Formula	Space group	System	Method	Remark	Isotropic ²⁹Si hyperfine coupling a [MHz]	Axial ²⁹Si hyperfine coupling b (A∥ = a + 2b) [MHz]
4H-SiC	P63mc	Mn on Si's site, 4H polytype, charge -1, spin 2, on the quasi-cubic site of Si, about Cs symmetry, nucleus: Si with 4 C at 1.85 to 1.90 Å, 3.12 Å from the atom with the most spin, mean of 2 alike	DFT-HSE06	the isotropic part lacks core polarization	-9.62	-0.71
diamond cubic Si	Fd-3m	Ni on Si's site, charge -1, spin 1/2, about Cs symmetry, nucleus: Si with 4 Si at 2.35 to 2.36 Å, 3.85 Å from the atom with the most spin, mean of 2 alike	r2SCAN on HSE06 geometries	not the lowest state that a search found; the ground state is unsure; the isotropic part lacks core polarization	-28.6	-3.66
α-quartz SiO2	P3221	interstitial O next to interstitial O, charge -1, spin 1/2, about C1 symmetry, nucleus: Si with 5 O at 1.63 to 1.97 Å, 2.72 Å from the atom with the most spin	PBEsol on HSE06 geometries	the isotropic part lacks core polarization	6.34	-0.82
β-trisilicon tetranitride	P6₃/m, hexagonal	Fe on the Si site (Fe_Si), charge -1, spin 5/2, about Cs symmetry, nucleus: Si with 4 N at 1.68 to 1.75 Å, 3.01 Å from the atom with the most spin, mean of 3 alike	DFT-HSE06	the isotropic part lacks core polarization	-2.33	-0.53